Simulation summary

With LAK on r2SCAN geometries, we obtain for heavily beryllium-doped GaAlAs2 (P-4m2) with 12.5% gallium-site substitution (1.4×10²¹ cm⁻³) (periodically doped ordered alloy, neutral impurities, r2SCAN cell parameters from before doping, excluding SOC) (remark: not checked against measurements) an EV − EF of 0.278 eV and a conduction band minimum relative to the Fermi level of 2.143 eV.
Calculations on the band of the torsion of OH bonded to Hf (one mode per cell) at the reacting site after the step Hf-O-H* + AlMe3 → Hf-O-AlMe2* + CH4 (earlier: HfCl4 binds at O-H and loses Cl as HCl, then H2O replaces the grafted group's Cl with OH, releasing HCl (three times)) on α-cristobalite SiO2(101) surface with 4.9 single silanol groups per nm² (1.6 nm² supercell) with GGA-PBEsol (remark: such values missed their lab check in r2SCAN+rVV10; the product may have lower forms; less sure, as it couples to atoms that were held) yield a harmonic vibrational frequency of 370 1/cm.
Calculations on Cr on Si's site in Si2N2O (Cmc21) (charge -1, spin 3/2, about C1 symmetry, nucleus: O with 1 Si at 1.59 Å and 1 Cr at 1.84 Å, 1.84 Å from the atom with the most spin) with HSE yield an isotropic hyperfine parameter a for ¹⁷O of -0.54 MHz, a ¹⁷O anisotropic HFCC A_aniso (A∥ = A_iso + 2A_aniso) of -2.78 MHz, a ¹⁷O NQCC of -2.96 MHz, an EFG asymmetry (Vxx − Vyy)/Vzz of 0.18, a local spin population from Voronoi analysis of 0.061 electrons and a PAW-sphere p spin population of the atom of 0.025 electrons.
With r2SCAN molecular dynamics, we obtain for the recoil ejection of HfF from the surface of fluorinated monoclinic HfO2(001) (7.6 bridging fluorine atoms per square nanometre), modified by replacement of O with 2 fluorine atoms, 5.7 per square nanometre (outward-normal kick to HfF (2× Hf-O, 5× Hf-F surface bonds, Hf at −1.61 Å relative to the highest atom), 1.06 nm² cell area, 0 K, one trajectory, 7.658 eV recoil, fragment comprising the kicked atoms and ligands that remained bound to them, less any that dissociated) (remark: may be off, as the trajectory didn't conserve energy well) a greatest force pulling the departing fragment back of 3.39 eV/Å and a vertical rise of the escaping fragment at the force maximum of 0.53 angstrom.
Calculations on a Zn atom (neighbours O at 1.98, 2.01, 2.10 and 2.38 Å; H at 1.78 Å; nearest metal Ga at 3.11 Å; 1.78 Å from the defect) at an O vacancy with one H 2.3 Å away (charge -1; as H on metal; the missing O was bonded to 1 In, 2 Ga and 1 Zn; the metals nearest to the vacant site are Ga at 1.6 Å, In at 1.7 Å, Ga at 2.5 Å, Zn at 2.6 Å and In at 3.7 Å) in amorphous In-Ga-Zn oxide (In:Ga:Zn = 1:2:1) with r²SCAN (remark: such values missed their lab check; a learned potential made the glass; metals trap two of the electrons, and in HSE06 such forms are almost never as stable as charge +1) yield a ⁶⁷Zn C_Q of -10.7 MHz and an electric-field-gradient (EFG) asymmetry η of 0.70.
With r2SCAN+rVV10//rev-vdW-DF2, we obtain for the reaction SiClI* → SiCl* + I* on Si/Ti-terminated Ti5Si3(0001) (remark: not checked against measurements; run without spin, with rev-vdW-DF2's change with spin added; the program warned about an electronic state) a surface reaction energy ΔE, each adsorbate in its own cell of -0.90 eV.
Calculations on vanadium at the Zr position in hexagonal zirconium diboride (P6/mmm, No. 191) (chemical-potential range limited by precipitation of the pure elements or by vacancies forming spontaneously, without other compounds as competing phases) with PBEsol on r2SCAN geometries (remark: not checked against measurements; may not be converged with the cell's size) yield a dissolution energy of V from bulk V (Zr-rich) of 1.90 eV and a dissolution energy of V from bulk V (B-rich) of -1.34 eV.
With r2SCAN+rVV10, we obtain for the band of the umbrella of CH3 bonded to In (2 modes per cell) at the reacting site after the step InMe3 → InMe2* + Me* on Ru(0001), with a quarter layer of O in hcp hollows (2×2) (1.0 nm² cell) (remark: such values missed their lab check in r2SCAN+rVV10; the product may have lower forms) a minimum harmonic wavenumber among the band's modes of 1181 1/cm and a harmonic wavenumber of the highest mode in the band of 1187 1/cm.
With r2SCAN ΔSCF on HSE06 geometries, we obtain for a Si atom (bonded to 3 Si at 2.34 to 2.42 Å; 2.3 Å from the defect's centre; 3.1 Å into the Si0.75Ge0.25 from the Si0.75Ge0.25/SiO2 interface at the channel's upper face) at a Si vacancy (charge -1; spin moment 1 μB; 1.7 Å into the Si0.75Ge0.25 from the Si0.75Ge0.25/SiO2 interface at the channel's upper face) in a stack of HfO2/SiO2 on Si0.75Ge0.25(001) strained to Si (remark: atoms' shifts narrowly missed their lab check; one small model of the interface; the alloy is an ordered stand-in; the mean of any spin-split line; atoms move off their sites; includes a move of the unpaired electrons, which photoemission may not show; the frozen core made Si's shifts 12% too large in test molecules) a Si 2p BE shift vs. the same atom without the defect of -0.95 eV.
Calculations on Ta on Si's site in 4H-SiC (P63mc) (4H polytype, charge 0, spin 1/2, on the quasi-cubic site of Si, about C1 symmetry, nucleus: Si with 4 C at 1.85 to 1.89 Å, 3.18 Å from the atom with the most spin, mean of 2 alike) with r2SCAN on HSE06 geometries (remark: not fully relaxed; the isotropic part lacks core polarization) yield a Si-29 contact hyperfine constant of -31.9 MHz and an axial component b of the ²⁹Si hyperfine tensor (A∥ = a + 2b) of -1.58 MHz.
With r2SCAN with HSE06 band edges, we obtain for Bi on Al's site in ScAl7N8 (Cm) (an ordered alloy, on the 2a site with 4 N neighbours at a mean 1.91 Å) a q_max (stable charge states) of 2 e and a lowest stable net charge of -2 e.
With harmonic transition-state theory on r2SCAN+rVV10//rev-vdW-DF2, we obtain for the surface reaction HCHO(ads) → CH2(ads) + O(ads) on Cp-covered Rh(111) (1.9 Cp nm⁻²) (1.57 nm² surface supercell) (remark: the same calculation in rev-vdW-DF2 missed its lab check on clean surfaces' barriers; the slab's lower magnetic state isn't used) a decadic logarithm of the forward rate coefficient in s⁻¹ at 200 °C of 1.6, a decadic logarithm of the forward rate coefficient in s⁻¹ at 300 °C of 3.7, a decadic logarithm of the forward rate coefficient in s⁻¹ at 400 °C of 5.1 and a log10(k_rev/s⁻¹) at 300 °C, per site at unit coverages of -0.4.
With HSE06 on r2SCAN+rVV10 geometries, we obtain for a bilayer of H-WSTe (S-W-Te from the bottom) on H-WSTe (Te-W-S from the bottom) in AbA BcB stacking (stacking listed bottom to top, anions in uppercase) (remark: not checked against measurements) a zone-center VBM energy with the top-side vacuum level set to zero of -3.941 eV, a VBM weight on layer 1 from the bottom of 47 %, a VBM weight on layer 2 from the bottom of 53 %, a CBM energy at the K point referenced to the top-surface vacuum level of -2.978 eV, a contribution of layer 1 from the bottom to the conduction band minimum of 100 % and a contribution of layer 2 from the bottom to the conduction band minimum of 0.00 %.
Calculations on the etch step (*GeI)(*Si)2SiI → (*Si)2SiI2 + *Ge (I moving from its neighbour; once the site has reacted with 1 I2) on bare (100) surface of Si0.5Ge0.5, p(2×2) reconstructed with tilted dimers (1.22 nm² supercell) with HSE06-D3(BJ)//r2SCAN+rVV10 (remark: its k-points omit Γ, so the gap may be too wide; one random arrangement of the alloy) yield a computed band gap of the thin slab before the reaction step, including surface states of 1.06 eV, a slab HOMO energy vs. vacuum before the reaction step of -5.72 eV and a vacuum-referenced lowest unoccupied eigenvalue of the slab prior to the step of -4.66 eV.
Calculations on the recoil ejection of SiHBr2 from the surface of clean Si(100)-p(2×2) buckled-dimer surface after addition of 6.8 HBr per nm² (whole SiHBr2 group kicked along the outward surface normal, 1 Si–Si bond to the surface, group's Si atom 1.29 Å below the topmost atom, 1.18 nm² cell, 0 K) with HSE06 on r2SCAN geometries (remark: the same calculation in r2SCAN missed its lab check on differences between elements' cohesive energies) yield a single-point removal energy of neutral SiHBr2 with no geometry optimization of 2.56 eV.
With r2SCAN with HSE06 band edges, we obtain for Re on Zn's site in zinc-blende ZnS (F-43m) (with chemical potentials relative to the elements of 0 eV for Re and 0 eV for Zn) (remark: the defect may not keep this charge in a larger cell; not checked against measurements) a ΔEf(q = -2) with the Fermi energy at the VBM of 11.60 eV.
Calculations on the reaction O-H* + TiF4 → O-TiF3* + HF (first ligand exchange) on hydroxylated TiO2 (anatase) (001), 4.7 terminal OH/nm^2 (surface cell area 1.28 nm²) with rev-vdW-DF2//r2SCAN+rVV10 (remark: not checked against measurements) yield an adsorption energy of the reactant before it reacts (negative values mean binding) of -0.75 eV, a reaction energy ΔE, separated reactants → separated products of -0.08 eV, a reaction energy for the lowest-energy site found, between separated reactants and separated products of -0.15 eV, a reaction energy ΔE, separated reactants → adsorbed products (before desorption) of -0.47 eV and a desorption energy of the gaseous product of 0.39 eV.
Calculations on the Al vacancy (VAl) in θ-alumina (C2/m, No. 12) (Al sublattice position coordinated by 4 O atoms, mean separation 1.77 Å, total spin magnetization 3 μB (charge state 0), 2 μB (charge state -1)) with HSE (remark: the spin is unsure; such energies were too low in their lab check) yield a vertical emission energy for radiative capture of an electron by the defect in charge state 0 of 3.88 eV and a Franck-Condon photoionization energy for hole release from charge 0 of 2.70 eV.
With ωB97X-D3(BJ), we obtain for the pre-reaction complex of the gas-phase protolysis Rh(CH3O)2F4 + CH3OH → Rh(CH3O)3F3 + HF (spin-3/2 state) an entropy with respect to the infinitely separated reactants (298 K, 1 bar) of -161.8 J/(mol K), a Hirshfeld fragment charge (first reactant) of -0.33 e and an integrated spin density on the atoms of reactant 1 of 2.01.
Calculations on a complex of Ti at the Mg position and the Mg vacancy (TiMg–VMg) in magnesium oxide (charge 0, atom: O with 1 Ti at 2.00 Å and 5 Mg at 2.14 to 2.25 Å, 2.0 Å from the defect) with PBEsol ΔSCF on r2SCAN geometries (remark: such values missed their lab check) yield a ΔBE(O 1s) vs. defect-free bulk of 0.62 eV.
With r²SCAN, we obtain for interstitial O near the Ge(001)/GeO2 interface (on the a-GeO2 side, 0.6 Å from interface 1, bonds to Ge: 2 at charge 0, 2 at charge -2) (remark: one site in one model; one charge is only metastable; the defect moves or rebonds away from this site; the same calculation in HSE06 missed its lab check) a 0/-2 CTL with respect to the VBM of Ge of 0.81 eV.
Calculations on Cr impurity in cubic nickel disilicide (Fm-3m, No. 225) (chemical-potential range limited by precipitation of the pure elements or by vacancies forming spontaneously, without other compounds as competing phases) with optB86b-vdW on r2SCAN geometries (remark: not checked against measurements) yield a Ni-rich equilibrium activation enthalpy of interstitial diffusion, with its most stable site as the zero of energy of 4.55 eV and a Si-rich equilibrium activation enthalpy of interstitial diffusion, with its most stable site as the zero of energy of 4.81 eV.
With rev-vdW-DF2, we obtain for an ordered monolayer of the thiol C11H22S (R-SH → RS* + ½ H2, R = undec-10-enyl) on bare Cu(100) (4.51 molecules per nm², 2 per cell) (remark: this kind of calculation missed its lab check; without the metal adatoms that real thiolates bind) a monolayer height, measured from the uncoated surface's highest atom to the molecules' highest atom with H omitted of 13.1 angstrom.
Calculations on In substituting for Hf near the a-HfO2/a-In2O3 interface (1.3 Å from interface 1 in a-HfO2, coordinated by 6 O) with HISS (remark: one site in one model; involves a charge at which the stack's own anions bond to each other; not converged with the cell's size; the same calculation in HSE06 missed its lab check) yield a (+1/-1) charge transition level above the VBM of amorphous In2O3 of 2.10 eV.
Calculations on the reaction Ba* + 2 F* + NH3(g) → Ba vacancy + BaF2(NH3)(g) at a top Ba atom (originally bonded to 7 F) on (111) BaF2 surface (surface unit cell of 1.48 nm²) with rev-vdW-DF2//r2SCAN+rVV10 (remark: not checked against measurements) yield an overall reaction energy, normalised to the number of atoms removed of 4.84 eV.
Calculations on Nb impurity in orthorhombic molybdenum mononitride (Pnma, No. 62) (chemical-potential range limited by precipitation of the pure elements or by vacancies forming spontaneously, without other compounds as competing phases) with r²SCAN (remark: this method missed its lab check; the perfect host can distort, which makes this less sure; this route is in doubt) yield an equilibrium Ea for Mo-vacancy-assisted diffusion from the ground-state site, Mo-rich of 3.69 eV and an equilibrium activation energy for diffusion by the Mo vacancy mechanism, relative to its most stable site (N-rich limit) of 2.67 eV.
Calculations on an extra Co atom in amorphous GeO2 (mean over cells' lowest sites) with DD-PBE0 on r2SCAN geometries (remark: not checked against measurements; a learned potential made the glass) yield an E(0/2+) - E_VBM of 4.68 eV.
With r2SCAN-D4//rev-vdW-DF2, we obtain for the solid [V(acac)3] complex (molecular crystal, space group P21/c) (remark: the same calculation in rev-vdW-DF2 missed its lab check on differences between like compounds) a static energy of sublimation ΔE_sub, phonons and molecular vibrations excluded of 130.8 kJ mol⁻¹, a molar enthalpy of sublimation at T = 298 K of 125.5 kJ mol⁻¹ and a van der Waals (D4) contribution to the static-lattice sublimation energy of 78.6 kJ mol⁻¹.
Calculations on a free-standing (01-11) film of 6 cation layers cut from hexagonal (P-3m1) La2O3 (2×1 slab with H2O adsorbed on both sides, 8 per 55 Å² on each, indexed to a 3.9 × 3.9 × 6.1 Å cell) with r2SCAN+rVV10 (remark: the same calculation in HSE06 missed its lab check; some molecules are loosely bound and turn easily; sensitive to the arrangement of H; the k-mesh can miss a band edge) yield an ionisation energy from the bulk band edge (mean of both faces) of 5.17 eV.
With r2SCAN+rVV10, we obtain for the reaction O-H* + (O)2Zr(NEtMe)2* → (O)3Zr(NEtMe)* + HNEtMe (later ligand exchange; following O-H* + Zr(NEtMe)4 → O-Zr(NEtMe)3* + HNEtMe and then O-H* + O-Zr(NEtMe)3* → (O)2Zr(NEtMe)2* + HNEtMe; the grafted Zr is bonded to four O of the surface) on hydroxylated monoclinic ZrO2(-111), with 4.5 bridging OH per nm² (1.33 nm² surface cell) (remark: the initial surface has a lower form) a slab HOMO energy vs. vacuum before reaction of -5.35 eV and a lowest unoccupied eigenvalue of the slab prior to the step (E_vac = 0) of -1.98 eV.
Calculations on the surface reaction MoI4* + H* → MoI3* + HI* on an Mo/Si-terminated tetragonal MoSi2(110) slab with RPBE//rev-vdW-DF2 (remark: this method puts whole depositions too far uphill) yield a surface reaction energy ΔE, each adsorbate in its own cell of 1.29 eV.
With G0W0@ωB97X-D3(BJ)//ωB97X-D3(BJ), we obtain for gaseous Se(NH2)(NEt2) (name: amido(diethylamido)selenium) an ionisation energy of occupied level 13, counted from the highest, degenerate levels grouped of 16.3 eV, an ionisation energy of occupied level 14, counted from the highest, degenerate levels grouped of 16.9 eV and an ionisation energy of occupied level 15, counted from the highest, degenerate levels grouped of 18.9 eV.